DFT results

Formula; Symmetry; System; Theory; Remark; Result
PtSe2; Pa-3; -; LDA; -; "N(E) within ~0.4 eV of E_F 0.574 states/eV per atom; energy relative to the 1T phase 166.0 meV/atom"
CaMg4Ta; P-6m2, hexagonal; with the lattice vectors of CaMg4Hf; LAK; -; N(E) within ~0.4 eV of E_F 0.724 states/eV per atom
NiCoSn2; P6/mmm, hexagonal; -; PBEsol; -; N(E) within ~0.4 eV of E_F 0.678 states/eV per atom
AuGaTe2; Cmmm, orthorhombic; P4/mmm ordering, 67% unlike pairs; PBE; doubtful: the k-mesh, or the interpolation on it, may be too coarse; N(E) within ~0.4 eV of E_F 0.484 states/eV per atom